Relaxed structures from a DFT study of interstitial O near the interface of SiO2 on Si0.5Ge0.5(001) strained to Si

They can include metastable forms and reference structures, such as a clean host or a free molecule. Learned potentials proposed many of the starting structures, and made any amorphous part.

A periodic cell (Ge44H6O70Si89, charge +1, net moment 1 μB), relaxed in r2SCAN:
209
Lattice="10.8886 0 0 0 10.8886 0 0.5626 0.159 30.5215" pbc="T T T"
O 2.841 8.164 0.14
O 8.395 2.649 0.284
Si 4.391 4.149 0.542
Si 1.666 7.065 0.491
Si 3.929 9.313 0.594
Si 1.293 1.164 0.654
Si 7.289 1.525 0.722
Si 7.474 7.277 0.709
Si 9.11 9.038 0.703
Si 9.457 3.789 0.805
Si 2.803 5.396 1.831
Ge 0.117 8.187 1.94
Ge 5.617 8.196 1.91
Ge 5.692 2.781 2.002
Si 8.291 5.465 2.003
Si 2.807 10.86 1.998
Ge 0.13 2.615 2.13
Si 8.286 10.788 2.094
Ge 4.216 1.376 3.332
Si 1.541 4.069 3.348
Ge 4.191 6.756 3.271
Si 6.989 4.125 3.437
Ge 9.702 6.765 3.412
Si 1.475 9.521 3.386
Si 6.878 9.525 3.446
Ge 9.632 1.256 3.503
Si 2.869 8.162 4.744
Si 8.314 2.742 4.841
Si 2.884 2.755 4.781
Ge 0.177 5.372 4.834
Ge 5.546 5.429 4.819
Si 8.302 8.175 4.794
Ge 5.534 10.881 4.849
Ge 0.14 10.79 4.911
Ge 1.54 1.366 6.201
Ge 6.959 1.373 6.229
Si 4.189 4.081 6.218
Si 9.661 4.055 6.232
Ge 1.56 6.797 6.199
Ge 6.965 6.809 6.209
Si 4.155 9.507 6.199
Si 9.607 9.48 6.257
Si 8.305 5.402 7.623
Ge 0.15 8.161 7.644
Ge 5.569 8.206 7.637
Si 2.843 10.85 7.633
Ge 0.153 2.731 7.665
Ge 5.585 2.767 7.654
Si 2.87 5.418 7.654
Si 8.289 10.862 7.656
Ge 4.178 1.364 9.012
Si 1.541 4.076 9.048
Ge 9.644 6.769 9.03
Si 1.51 9.526 9.042
Si 6.942 9.544 9.05
Ge 9.631 1.35 9.069
Si 6.982 4.094 9.053
Ge 4.2 6.81 9.062
Si 8.296 8.172 10.413
Si 2.885 2.749 10.465
Si 8.301 2.761 10.491
Ge 5.607 5.425 10.487
Ge 11.036 5.39 10.467
Si 2.852 8.212 10.474
Ge 11.029 10.847 10.492
Ge 5.553 10.9 10.462
Si 9.597 9.488 11.826
Ge 1.56 1.365 11.867
Ge 6.907 1.416 11.887
Si 4.221 4.083 11.877
Si 9.661 4.079 11.893
Ge 1.537 6.785 11.862
Ge 7.004 6.824 11.885
Si 4.168 9.584 11.866
Ge 10.958 8.127 13.238
Ge 5.585 8.262 13.228
Si 8.222 10.82 13.19
Ge 11.071 2.741 13.291
Si 2.913 5.424 13.284
Si 8.346 5.432 13.315
Ge 5.559 2.812 13.402
Si 2.868 10.904 13.35
Ge 9.601 1.266 14.518
Ge 4.265 6.868 14.647
Si 1.461 9.461 14.577
Si 1.591 4.091 14.683
Si 6.919 9.565 14.691
Ge 4.168 1.417 14.849
Si 7.019 4.172 14.769
Ge 9.643 6.795 14.791
Si 10.935 10.744 15.887
Si 8.384 2.682 15.99
Si 2.808 8.191 15.996
Ge 11.133 5.402 16.133
Si 8.269 8.265 16.107
Ge 5.819 5.744 16.151
Ge 5.623 10.915 16.204
Si 3.015 3.01 16.267
O 1.073 0.925 16.579
Si 10.085 3.623 17.286
Si 4.239 4.624 17.392
Si 1.835 6.61 17.435
Si 3.981 9.635 17.382
Si 9.448 9.778 17.405
Si 7.323 1.199 17.453
O 2.293 2.66 17.747
Si 0.798 2 17.77
Ge 6.95 7.227 17.798
O 3.073 5.657 17.93
O 8.415 10.954 17.925
H 3.051 10.6 18.031
H 9.642 4.026 18.629
O 6.84 2.059 18.743
O 5.042 3.998 18.65
O 1.128 7.253 18.743
O 10.015 8.991 18.718
Si 5.355 8.617 18.926
O 11.191 1.172 19.064
Si 6.362 3.459 19.413
O 7.577 4.541 19.403
O 9.618 6.451 19.466
Si 10.657 7.707 19.493
Si 8.035 6.086 19.678
O 5.958 9.921 19.733
O 4.779 7.583 20.054
Si 10.959 1.245 20.678
O 5.919 3.192 20.915
O 11.055 8.171 20.98
O 9.382 1.219 21.091
O 0.758 2.628 21.105
O 7.74 6.435 21.231
Si 5.67 10.484 21.246
O 4.712 0.888 21.284
O 0.742 10.789 21.296
O 3.323 3.06 21.494
Si 4.565 7.749 21.668
Si 4.772 2.434 21.768
O 1.61 5.004 21.899
O 7.083 10.913 21.865
Si 1.831 3.388 22.047
O 3.05 7.303 21.986
O 4.896 9.296 22.035
Si 10.966 9.461 21.966
Si 8.625 0.288 22.21
O 9.391 9.75 22.215
O 5.551 6.811 22.511
Si 7.054 6.258 22.711
Si 2.367 6.097 22.828
O 6.993 4.701 23.142
O 5.271 2.621 23.29
O 0.818 9.161 23.354
O 1.568 2.807 23.522
O 3.52 5.263 23.599
O 8.725 0.974 23.655
O 7.789 7.135 23.838
O 1.42 6.703 23.966
Si 6.247 3.635 24.114
H 1.904 3.257 24.304
Si 0.726 8.044 24.527
O 7.301 2.764 24.94
O 10.115 7.656 24.86
Si 8.047 1.35 25.074
O 5.349 4.431 25.195
Si 3.909 5.138 25.158
Si 8.573 7.459 25.236
O 6.914 0.238 25.473
O 2.731 4.205 25.791
O 4.021 6.593 25.842
O 1.465 8.601 25.839
O 9.566 4.501 25.874
O 8.116 8.893 25.853
O 5.531 8.8 26.136
O 9.225 1.456 26.171
Si 6.848 9.746 26.322
O 8.306 6.369 26.36
H 2.857 10.625 26.448
O 0.762 2.598 26.638
Si 4.651 7.653 26.89
Si 2.247 9.408 26.993
Si 2.001 3.526 27.068
Si 10.17 2.215 27.246
Si 9.014 5.119 27.307
O 3.408 8.426 27.598
O 3.099 2.578 27.802
O 9.518 3.511 27.927
O 5.207 4.176 27.893
O 6.883 10.195 27.897
O 5.545 6.819 27.967
O 1.618 4.713 28.091
O 10.166 6.029 28.155
O 1.221 9.826 28.185
O 5.382 1.488 28.28
O 7.649 5.078 28.304
O 10.459 1.064 28.391
Si 4.526 2.84 28.484
Si 6.109 5.393 28.509
Si 6.16 0.254 28.967
Si 0.553 5.533 28.975
Si 11.069 10.652 29.089
O 1.428 6.738 29.687
O 9.917 9.637 29.662
H 7.765 7.163 29.804
O 5.107 10.241 29.829
O 7.269 0.894 29.962
H 2.394 2.137 30.091
O 4.349 3.144 30.089
O 5.788 5.365 30.144
O 10.976 4.583 30.21
O 0.896 0.192 30.5

A periodic cell (Ge44H6O70Si89, charge +2), relaxed in r2SCAN:
209
Lattice="10.8886 0 0 0 10.8886 0 0.5626 0.159 30.5215" pbc="T T T"
O 2.853 8.152 0.144
O 8.406 2.648 0.277
Si 4.347 4.153 0.616
Si 1.676 7.074 0.554
Si 3.946 9.299 0.606
Si 1.304 1.167 0.678
Si 7.293 1.53 0.741
Si 9.116 9.052 0.738
Si 9.483 3.758 0.845
Si 7.482 7.296 0.752
Si 2.778 5.396 1.888
Ge 5.616 8.194 1.941
Ge 5.701 2.788 2.015
Si 8.317 5.464 2.003
Ge 0.123 8.206 1.965
Si 2.824 10.856 1.999
Si 8.279 10.796 2.111
Ge 0.138 2.591 2.172
Ge 4.222 1.377 3.341
Ge 4.195 6.754 3.302
Si 1.529 4.063 3.392
Si 7.007 4.13 3.445
Ge 9.712 6.768 3.428
Si 1.489 9.531 3.405
Ge 9.627 1.243 3.537
Si 6.875 9.53 3.467
Si 2.891 2.748 4.797
Ge 5.559 5.423 4.829
Si 2.871 8.163 4.758
Si 8.305 8.175 4.803
Si 8.315 2.744 4.854
Ge 0.17 5.374 4.86
Ge 0.149 10.786 4.929
Ge 5.533 10.885 4.864
Ge 1.545 1.364 6.215
Ge 6.96 1.374 6.239
Si 4.199 4.076 6.225
Si 9.658 4.053 6.249
Ge 1.563 6.797 6.212
Ge 6.969 6.809 6.217
Si 4.156 9.507 6.21
Si 9.612 9.474 6.266
Si 8.303 5.401 7.633
Ge 5.571 8.204 7.643
Si 2.845 10.847 7.644
Ge 0.155 2.729 7.674
Ge 5.587 2.764 7.665
Si 2.876 5.413 7.658
Ge 0.151 8.156 7.655
Si 8.293 10.858 7.659
Ge 4.18 1.36 9.017
Si 1.546 4.072 9.049
Ge 9.646 6.765 9.035
Si 1.51 9.522 9.046
Ge 9.633 1.346 9.07
Si 6.981 4.091 9.057
Ge 4.203 6.807 9.063
Si 6.945 9.541 9.05
Si 8.296 8.168 10.415
Si 2.886 2.744 10.47
Si 8.303 2.756 10.492
Ge 5.608 5.421 10.491
Ge 11.038 5.383 10.469
Si 2.852 8.206 10.476
Ge 11.03 10.842 10.495
Ge 5.555 10.895 10.464
Si 9.597 9.484 11.824
Ge 1.559 1.359 11.865
Ge 6.909 1.413 11.882
Si 4.222 4.078 11.875
Si 9.663 4.072 11.89
Ge 1.538 6.778 11.857
Ge 7.006 6.818 11.883
Si 4.168 9.579 11.861
Ge 10.955 8.116 13.232
Ge 5.585 8.255 13.225
Si 8.225 10.82 13.187
Ge 11.068 2.732 13.293
Si 2.909 5.415 13.28
Si 8.348 5.423 13.313
Si 2.867 10.897 13.347
Ge 5.563 2.805 13.398
Ge 9.598 1.262 14.522
Ge 4.26 6.86 14.632
Si 1.456 9.452 14.563
Si 1.588 4.083 14.675
Si 6.919 9.564 14.677
Ge 4.17 1.41 14.835
Si 7.023 4.16 14.764
Ge 9.644 6.783 14.786
Si 10.937 10.733 15.881
Si 8.384 2.675 16.001
Si 2.801 8.181 15.98
Ge 11.132 5.389 16.133
Ge 5.812 5.733 16.13
Si 8.272 8.266 16.089
Ge 5.622 10.907 16.193
Si 3.021 3.002 16.25
O 1.086 0.906 16.568
Si 10.096 3.604 17.291
Si 4.237 4.615 17.376
Si 1.839 6.6 17.421
Si 3.968 9.632 17.355
Si 9.449 9.77 17.401
Si 7.319 1.181 17.451
O 2.309 2.647 17.733
Si 0.817 1.984 17.756
Ge 6.931 7.227 17.751
O 3.075 5.649 17.92
O 8.415 10.942 17.927
H 3.046 10.592 18.023
O 5.029 3.976 18.637
H 9.685 3.994 18.648
O 6.821 2.026 18.749
O 1.137 7.248 18.73
O 10.017 8.987 18.718
Si 5.334 8.604 18.892
O 11.233 1.157 19.06
O 7.581 4.52 19.322
Si 6.36 3.447 19.382
O 9.617 6.432 19.41
Si 10.656 7.687 19.466
Si 8.029 6.07 19.577
O 5.938 9.906 19.703
O 4.74 7.58 20.025
Si 10.988 1.205 20.666
O 5.944 3.226 20.904
O 11.044 8.12 20.969
O 9.404 1.171 21.057
O 0.784 2.574 21.144
O 7.698 6.425 21.123
Si 5.667 10.469 21.213
O 4.756 0.903 21.282
O 0.76 10.739 21.282
O 3.358 3.051 21.539
Si 4.536 7.753 21.635
Si 4.823 2.445 21.768
O 7.097 10.848 21.828
O 1.623 4.967 21.915
Si 10.976 9.416 21.943
O 3.032 7.292 21.989
O 4.864 9.299 22.005
Si 1.856 3.351 22.067
Si 8.633 0.245 22.162
O 9.406 9.713 22.219
O 5.539 6.821 22.475
Si 7.05 6.288 22.606
Si 2.379 6.069 22.827
O 7.038 4.765 23.146
O 5.357 2.636 23.285
O 0.817 9.114 23.342
O 8.709 0.952 23.602
O 1.591 2.8 23.558
O 3.554 5.263 23.599
O 7.847 7.241 23.644
O 1.423 6.655 23.98
Si 6.312 3.671 24.102
H 2.031 3.218 24.305
Si 0.744 8.01 24.518
O 7.412 2.821 24.908
O 10.126 7.613 24.883
Si 8.063 1.357 25.015
Si 8.55 7.602 25.046
O 5.4 4.434 25.199
Si 3.961 5.145 25.151
O 6.888 0.31 25.464
O 8.098 8.982 25.742
O 2.784 4.214 25.797
O 4.066 6.6 25.837
O 1.461 8.574 25.835
O 8.696 5.229 26.046
O 9.292 1.411 26.074
O 5.544 8.822 26.14
O 8.055 6.553 26.23
Si 6.83 9.81 26.301
H 2.817 10.627 26.437
O 0.764 2.67 26.629
Si 4.661 7.673 26.89
Si 2.234 9.398 26.987
Si 2.042 3.557 27.072
Si 10.214 2.124 27.181
O 3.409 8.434 27.585
Si 8.973 4.958 27.655
O 3.11 2.605 27.825
O 9.434 3.416 27.775
O 5.25 4.179 27.94
O 6.907 10.234 27.873
O 5.538 6.849 27.991
O 1.633 4.763 28.064
O 10.15 5.937 28.235
O 1.205 9.788 28.183
O 10.488 1.032 28.347
O 5.376 1.488 28.312
Si 4.537 2.846 28.529
O 7.622 5.184 28.502
Si 6.036 5.441 28.609
Si 6.175 0.253 28.985
Si 0.602 5.506 29.044
Si 11.08 10.626 29.104
O 9.916 9.642 29.682
O 1.415 6.723 29.752
H 7.751 7.225 29.844
O 5.143 10.205 29.826
O 7.289 0.902 29.963
H 2.387 2.163 30.123
O 4.341 3.16 30.119
O 11.002 4.465 30.18
O 5.684 5.425 30.212
O 0.912 0.207 30.484

A periodic cell (Ge44H6O70Si89), relaxed in r2SCAN:
209
Lattice="10.8886 0 0 0 10.8886 0 0.5626 0.159 30.5215" pbc="T T T"
O 2.867 8.096 0.146
O 8.383 2.61 0.257
Si 4.441 4.06 0.596
Si 1.697 7.011 0.577
Si 3.942 9.249 0.643
Si 1.338 1.176 0.71
Si 7.3 1.474 0.773
Si 9.458 3.723 0.835
Si 7.507 7.285 0.756
Si 9.145 9.037 0.758
Si 2.835 5.328 1.837
Si 8.324 5.439 1.994
Ge 0.15 8.165 1.962
Ge 5.634 8.17 1.95
Si 2.829 10.824 2.01
Ge 5.732 2.731 2.052
Si 8.299 10.762 2.128
Ge 0.123 2.582 2.168
Ge 4.21 6.709 3.301
Ge 4.226 1.338 3.369
Si 1.554 4.039 3.379
Ge 9.716 6.742 3.431
Si 1.494 9.503 3.425
Si 7.025 4.112 3.467
Si 6.887 9.506 3.488
Ge 9.634 1.223 3.56
Si 2.885 8.133 4.737
Si 2.898 2.729 4.788
Ge 0.19 5.355 4.843
Ge 5.566 5.393 4.829
Si 8.316 8.153 4.798
Si 8.333 2.728 4.852
Ge 0.158 10.769 4.929
Ge 5.544 10.857 4.877
Ge 1.553 1.354 6.224
Ge 6.97 1.367 6.248
Si 4.199 4.055 6.237
Ge 1.573 6.787 6.212
Ge 6.976 6.794 6.222
Si 4.158 9.476 6.217
Si 9.673 4.038 6.253
Si 9.616 9.457 6.274
Si 2.877 5.402 7.642
Si 8.31 5.386 7.615
Ge 0.157 8.148 7.641
Ge 5.582 8.19 7.634
Si 2.847 10.831 7.625
Si 8.298 10.846 7.645
Ge 0.167 2.721 7.665
Ge 5.594 2.753 7.657
Ge 4.182 1.345 9.012
Ge 9.65 6.754 9.03
Si 1.512 9.517 9.047
Ge 9.636 1.338 9.068
Si 1.549 4.07 9.053
Si 6.988 4.086 9.059
Ge 4.204 6.797 9.062
Si 6.949 9.538 9.051
Si 2.892 2.74 10.443
Si 8.304 8.166 10.391
Ge 5.555 10.889 10.447
Si 8.31 2.754 10.473
Ge 5.609 5.416 10.474
Ge 11.037 5.38 10.454
Si 2.858 8.206 10.454
Ge 11.03 10.84 10.479
Ge 1.535 6.786 11.848
Si 9.592 9.486 11.815
Ge 1.562 1.365 11.855
Ge 6.909 1.413 11.873
Si 4.219 4.076 11.866
Si 9.663 4.074 11.886
Ge 7.006 6.826 11.869
Si 4.168 9.58 11.858
Ge 10.957 8.132 13.212
Ge 5.59 8.266 13.202
Si 8.218 10.82 13.168
Ge 11.073 2.743 13.265
Si 2.908 5.423 13.254
Si 8.344 5.434 13.287
Si 2.867 10.904 13.326
Ge 5.559 2.809 13.376
Ge 9.6 1.267 14.495
Ge 4.264 6.872 14.614
Si 1.451 9.468 14.556
Si 1.587 4.097 14.662
Si 7.016 4.173 14.74
Si 6.909 9.576 14.675
Ge 4.166 1.42 14.833
Ge 9.634 6.805 14.766
Si 10.93 10.752 15.862
Si 8.375 2.685 15.954
Si 2.801 8.191 15.957
Ge 11.124 5.415 16.097
Ge 5.813 5.745 16.113
Si 8.264 8.28 16.08
Si 3.013 3.019 16.233
Ge 5.615 10.923 16.195
O 1.066 0.927 16.574
Si 10.067 3.642 17.247
Si 7.321 1.217 17.434
Si 4.233 4.636 17.353
Si 1.831 6.612 17.393
Si 3.957 9.635 17.354
Si 9.437 9.796 17.375
Si 0.787 2.034 17.727
O 2.286 2.681 17.724
Ge 6.921 7.25 17.761
O 3.07 5.668 17.911
O 8.41 10.971 17.926
H 3.028 10.59 18.021
O 5.036 4.024 18.63
H 9.613 4.036 18.593
O 6.859 2.095 18.736
O 1.125 7.254 18.713
O 10.012 9.015 18.701
Si 5.319 8.62 18.902
O 11.184 1.23 19.046
Si 6.355 3.491 19.388
Si 10.657 7.722 19.447
O 7.556 4.588 19.453
O 9.607 6.475 19.465
Si 8.01 6.149 19.634
O 5.904 9.943 19.712
O 4.764 7.61 20.083
Si 10.934 1.296 20.642
O 5.885 3.216 20.889
O 11.076 8.186 20.941
O 9.353 1.278 21.058
O 0.735 2.666 21.116
O 7.704 6.577 21.188
Si 5.612 10.533 21.199
O 4.651 0.935 21.267
O 0.7 10.833 21.267
O 3.303 3.118 21.578
Si 4.536 7.82 21.68
Si 4.757 2.471 21.758
O 7.027 10.983 21.811
O 1.571 5.06 21.873
Si 10.916 9.49 21.885
O 3.024 7.369 22.026
O 4.835 9.375 22.029
Si 8.582 0.301 22.114
Si 1.788 3.443 22.054
O 9.323 9.749 22.064
O 5.55 6.949 22.58
Si 7.043 6.348 22.654
Si 2.29 6.162 22.816
O 6.94 4.773 22.989
O 5.313 2.642 23.28
O 0.707 9.235 23.318
O 1.468 2.914 23.543
O 8.709 0.913 23.598
O 3.425 5.328 23.616
O 1.27 6.758 23.911
O 7.845 7.046 23.879
Si 6.238 3.749 24.014
H 1.931 3.278 24.305
Si 0.672 8.139 24.501
O 7.544 3.128 24.81
O 10.057 7.861 24.973
Si 8.222 0.863 25.122
O 5.35 4.521 25.12
Si 3.873 5.155 25.147
Si 8.671 7.122 25.276
O 7.511 10.336 25.445
O 6.989 1.915 25.458
O 1.513 8.684 25.749
O 2.773 4.145 25.79
O 8.899 5.639 25.901
O 3.908 6.574 25.894
O 9.505 1.222 26.032
O 5.469 8.717 26.269
O 7.926 7.987 26.435
Si 6.965 9.285 26.546
H 2.919 10.637 26.51
O 0.835 2.594 26.671
Si 4.524 7.597 26.982
Si 2.213 9.446 26.991
Si 2.108 3.481 27.11
Si 10.241 2.119 27.151
O 9.395 3.473 27.45
Si 9.049 5.062 27.412
O 3.282 8.394 27.647
O 3.211 2.529 27.796
O 5.388 4.042 27.883
O 5.394 6.721 28.039
O 6.974 10.048 27.979
O 1.717 4.674 28.119
O 10.263 5.905 28.121
O 1.096 9.893 28.075
O 7.668 5.309 28.215
O 5.442 1.343 28.253
O 10.415 1.147 28.441
Si 4.651 2.728 28.495
Si 6.095 5.35 28.554
Si 0.634 5.446 29.037
Si 6.206 11.025 29.019
Si 11.048 10.699 29.114
O 9.919 9.69 29.703
O 1.425 6.658 29.766
H 7.773 7.21 29.845
O 5.125 10.136 29.835
O 7.284 0.835 29.993
O 4.473 3.054 30.077
O 10.929 4.407 30.111
H 2.453 2.214 30.198
O 5.867 5.261 30.168
O 0.987 0.23 30.434

A periodic cell (Ge44H6O70Si89, charge -1, net moment 1 μB), relaxed in r2SCAN:
209
Lattice="10.8886 0 0 0 10.8886 0 0.5626 0.159 30.5215" pbc="T T T"
O 2.908 8.213 0.142
O 8.41 2.708 0.256
Si 4.468 4.183 0.536
Si 1.732 7.131 0.537
Si 1.342 1.251 0.633
Si 3.99 9.377 0.583
Si 7.334 1.556 0.72
Si 7.532 7.375 0.735
Si 9.182 9.128 0.696
Si 9.459 3.843 0.82
Si 2.855 5.426 1.817
Ge 0.167 8.255 1.948
Ge 5.655 8.264 1.923
Si 2.837 0.03 1.975
Ge 5.75 2.824 2.009
Si 8.313 5.528 2.01
Ge 0.146 2.665 2.12
Si 8.33 10.845 2.102
Ge 4.242 1.426 3.327
Si 1.567 4.116 3.343
Ge 4.229 6.798 3.272
Ge 9.735 6.824 3.414
Si 1.516 9.586 3.397
Ge 9.661 1.312 3.522
Si 7.023 4.179 3.458
Si 6.913 9.585 3.46
Si 2.892 8.202 4.73
Ge 5.549 0.038 4.848
Si 2.902 2.796 4.769
Si 8.338 2.788 4.846
Ge 0.196 5.414 4.826
Ge 5.56 5.463 4.823
Si 8.324 8.219 4.792
Ge 0.164 10.837 4.913
Ge 1.56 1.411 6.207
Ge 6.971 1.418 6.234
Si 4.195 4.116 6.225
Si 9.678 4.097 6.241
Ge 1.576 6.841 6.197
Ge 6.981 6.849 6.211
Si 4.168 9.541 6.201
Si 9.622 9.521 6.261
Si 2.867 5.448 7.644
Si 8.305 5.431 7.617
Ge 0.152 8.191 7.636
Ge 5.575 8.235 7.63
Si 2.844 10.877 7.623
Si 8.289 10.891 7.647
Ge 0.16 2.763 7.662
Ge 5.584 2.797 7.651
Ge 4.175 1.386 9.014
Ge 9.642 6.796 9.031
Si 1.506 9.554 9.042
Ge 9.628 1.376 9.067
Si 1.538 4.107 9.053
Si 6.977 4.121 9.056
Ge 4.197 6.835 9.06
Si 6.94 9.572 9.051
Si 8.282 8.19 10.403
Si 2.87 2.765 10.454
Si 8.287 2.776 10.48
Ge 5.589 5.438 10.481
Ge 11.017 5.404 10.462
Si 2.839 8.23 10.46
Ge 5.537 10.913 10.454
Ge 11.011 10.862 10.484
Si 9.573 9.503 11.826
Ge 1.537 1.382 11.866
Ge 6.892 1.424 11.885
Si 4.2 4.09 11.876
Si 9.638 4.091 11.892
Ge 1.518 6.803 11.855
Ge 6.984 6.839 11.882
Si 4.147 9.597 11.864
Ge 10.925 8.132 13.226
Ge 5.555 8.267 13.217
Si 8.19 10.821 13.191
Ge 11.03 2.742 13.284
Si 2.879 5.426 13.268
Si 8.312 5.433 13.305
Si 2.835 10.908 13.338
Ge 5.53 2.807 13.392
Ge 9.56 1.266 14.531
Ge 4.231 6.866 14.634
Si 1.416 9.468 14.569
Si 1.549 4.094 14.67
Si 6.88 9.561 14.694
Ge 4.135 1.409 14.849
Si 6.984 4.163 14.761
Ge 9.605 6.798 14.784
Si 10.889 10.734 15.893
Si 8.322 2.668 16.002
Si 2.752 8.177 15.97
Ge 11.08 5.39 16.121
Ge 5.776 5.725 16.13
Si 8.217 8.247 16.107
Si 2.966 3.005 16.242
Ge 5.57 10.893 16.213
O 1.031 0.906 16.594
Si 10.033 3.608 17.282
Si 4.185 4.615 17.363
Si 1.777 6.601 17.418
Si 3.928 9.587 17.375
Si 9.391 9.76 17.406
Si 7.257 1.181 17.478
O 2.247 2.664 17.728
Si 0.756 1.995 17.773
Ge 6.906 7.175 17.796
O 3.023 5.654 17.904
O 8.363 10.94 17.929
H 3.005 10.543 18.046
O 4.975 3.977 18.62
H 9.58 4.017 18.62
O 1.068 7.234 18.732
O 9.95 8.957 18.714
O 6.749 2.018 18.776
Si 5.271 8.518 18.914
O 11.17 1.183 19.076
O 9.56 6.397 19.43
Si 6.24 3.41 19.451
O 7.475 4.477 19.467
Si 10.587 7.666 19.485
Si 7.982 6.019 19.686
O 5.834 9.823 19.727
O 4.71 7.448 20.02
Si 10.871 1.143 20.682
O 5.692 3.149 20.916
O 9.289 1.015 21.005
O 10.951 8.104 20.982
O 0.614 2.503 21.249
O 7.749 6.376 21.248
O 0.716 10.69 21.238
Si 5.626 10.317 21.281
O 4.736 0.76 21.384
Si 4.499 7.575 21.644
O 3.188 2.783 21.787
O 7.091 10.579 21.833
Si 4.713 2.298 21.896
O 2.996 7.078 21.95
O 4.796 9.126 22.018
Si 10.964 9.395 21.984
O 1.523 4.791 22.066
Si 8.564 0.196 22.258
Si 1.685 3.168 22.273
O 9.445 9.717 22.402
O 5.526 6.652 22.461
Si 7.03 6.121 22.706
Si 2.341 5.919 22.89
O 7.042 4.561 23.111
O 0.96 9.061 23.282
O 5.351 2.493 23.355
O 8.524 1.09 23.537
O 3.546 5.142 23.616
O 1.464 2.656 23.769
O 7.72 6.999 23.873
O 1.424 6.604 24.02
H 0.631 2.397 24.214
Si 6.352 3.5 24.166
Si 0.751 7.994 24.484
O 10.081 7.726 24.678
O 7.385 2.687 25.039
Si 8.354 1.339 25.243
O 5.445 4.391 25.177
Si 4.016 5.122 25.159
Si 8.65 7.221 25.189
O 10.038 1.727 25.314
O 7.414 10.774 25.373
O 4.205 6.648 25.675
O 1.398 8.544 25.841
O 2.867 4.372 25.973
O 8.803 5.807 25.966
O 5.583 8.867 26.117
O 8.077 8.335 26.21
Si 7.04 9.586 26.367
H 2.814 10.579 26.358
O 0.855 2.725 26.748
Si 4.71 7.687 26.801
Si 10.102 2.139 26.948
O 8.504 1.481 26.956
Si 2.236 9.37 26.952
Si 2.108 3.572 27.148
Si 9.119 5.188 27.43
O 9.587 3.677 27.456
O 3.419 8.385 27.501
O 3.257 2.622 27.819
O 5.466 4.151 27.904
O 5.556 6.835 27.915
O 6.973 10.08 27.933
O 10.324 6.105 28.106
O 10.612 1.093 28.209
O 5.507 1.462 28.235
O 1.266 9.773 28.189
O 1.779 4.737 28.256
O 7.772 5.399 28.338
Si 4.701 2.835 28.461
Si 6.179 5.471 28.521
Si 6.29 0.236 28.928
Si 0.663 5.583 29.016
Si 11.134 10.727 29.007
O 9.979 9.744 29.663
O 1.458 6.809 29.753
H 7.797 7.282 29.833
O 5.188 10.276 29.818
O 7.343 0.881 29.982
O 4.527 3.147 30.069
O 5.847 5.433 30.145
H 2.494 2.302 30.158
O 10.904 4.655 30.177
O 0.985 0.304 30.403
